Ba2ZrPbO6 (Fm-3m) (+0.5% uniaxial strain along [111]) was studied in MS0, where its volume per atom equals 15.4 Å^3/atom.
TiMoSSe3 (P3m1, #156) (+0.8% biaxial strain in the (0001) plane) was studied in vdW-DF3-opt2, where its volume per atom equals 20.6 Å^3/atom.
RbNaSe (P4/nmm, #129) was studied in DFT (PBEsol), where its volume per atom equals 30.3 Å^3/atom.
Within DFT-LDA, YSc5N6 (P-3m1) is found to have a volume per atom of 11.4 Å^3/atom.